First-principles data

With r2SCAN, we obtain for the (11-20) face of AsB6P5 (space group P31m, No. 157) a surface energy of 1.52 J/m2.
With r2SCAN, we obtain for C40 TaSi2 (space group P6422) an elongation of the equilibrium shape of 1.1, a flatness of the equilibrium shape of 1, a mean surface energy of the equilibrium shape of 2.06 J/m², a formation energy of a 5 nm particle of -0.226 eV per atom and a sphericity of the equilibrium shape of 0.95.
Calculations on spinel trinickel tetraselenide with r2SCAN yield an energy of formation of -0.37 eV/atom.
Calculations on B6O12W (space group R-3, No. 148) with HSE06 yield a computed band gap of 4.93 eV.
With G0W0@r2SCAN (with r2SCAN's spin-orbit coupling added), we obtain for BiO6Y3 (space group R-3, No. 148) a computed least direct gap by G0W0 with spin-orbit coupling of 3.98 eV and a computed excess of the least direct gap over the band gap by G0W0 with spin-orbit coupling of 0.00 eV.
In the lab, EuF2 (Fm-3m) shows a formation enthalpy of -1188 kJ/mol, or -4.104 eV/atom. Calculations on cubic europium(II) fluoride with r2SCAN yield an energy of formation of -4.09 eV/atom.
With r2SCAN, we obtain for B2MoO6 (space group Pnma, No. 62) an energy above competing phases of 41 meV/atom.
Calculations on K13S40Sc24 (space group P3m1, No. 156) with r2SCAN+rVV10 yield a density of 2.75 g/cm³, an energy above competing phases of 36 meV/atom and a states at Fermi level of 0.18 per eV per atom.